Computed values

Li2MgSiTe4 (space group I-42m) (uniaxially strained by -2% along [100]) was studied in r²SCAN, where its static dielectric constant equals 7.7. BaSi6N8O (space group Imm2) (at 3 GPa) was studied in GGA-PBEsol, where its static dielectric constant equals 13.7. SnAgKF6 (space group P312) was studied in GGA-PBEsol, where its static dielectric constant equals 6.1. Cd4MgS2Se3 (space group Imm2) (biaxially strained by +3% in the (001) plane, cell otherwise fixed) was studied in r²SCAN, where its static dielectric constant equals 9.9. Within LDA+U, Co4P4Se3S (space group R3) is found to have a static dielectric constant of 24.2. LuLiSTe (space group P3m1) was studied in GGA-PBEsol, where its static dielectric constant equals 12.5. RbCs3Te2 (space group P-4m2) (biaxially strained by +1.5% in the (001) plane, cell otherwise fixed) was studied in r²SCAN, where its static dielectric constant equals 6.1. PtCs2F4Cl2 (space group I4/mmm) (uniaxially strained by -1% along [001]) was studied in r²SCAN, where its static dielectric constant equals 5.9. Within GGA-PBEsol, Be2MgSe3 (space group Cc) is found to have a static dielectric constant of 8.1. Within r²SCAN, YLiSTe (space group P3m1) is found to have a static dielectric constant of 11.4. Ca4P2ClBr (space group P2/m) was studied in r²SCAN, where its static dielectric constant equals 13.0. Ga5P3Se3 (space group Pmm2) was studied in GGA-PBEsol (remark: doubtful), where its static dielectric constant equals 12.4. SnCaNa2Br6 (space group R3) was studied in r²SCAN, where its static dielectric constant equals 11.0. Within GGA-PBEsol, Nb2Li2Se3Te (space group P3m1) (remark: doubtful) is found to have a static dielectric constant of 17.3. Na4Fr4TeSe3 (space group I4mm) was studied in r²SCAN, where its static dielectric constant equals 8.9. ZrY2MgN4 (space group I-42m) (constrained to the MgIn2ZrN4 lattice) was studied in GGA-PBEsol, where its static dielectric constant equals 11.4. Within GGA-PBEsol, Hf3TiRh4As4 (space group P-43m) (remark: doubtful) is found to have a static dielectric constant of 23.8. MgCsSbCl6 (space group P312) was studied in GGA-PBEsol, where its static dielectric constant equals 8.6. Ba4SeTe3 (space group Pmmm) ((001)-plane biaxial strain: -1.6%) was studied in GGA-PBEsol, where its static dielectric constant equals 13.6. Within GGA-PBEsol, AgCNS (space group R3m) (+1% uniaxial strain along [1-100]) is found to have a static dielectric constant of 5.7. Li6PO5Br (space group F-43m) (constrained to the Li6PO5Cl lattice) was studied in SOGGA, where its static dielectric constant equals 9.6. Within GGA-PBEsol, LuY2LaO6 (space group P3m1) is found to have a static dielectric constant of 21.9. Within GGA-PBEsol, V2AgCuO6 (space group R3) (remark: doubtful) is found to have a static dielectric constant of 32.4. Within r²SCAN, KIn2F7 (space group Cmmm) is found to have a static dielectric constant of 9.0.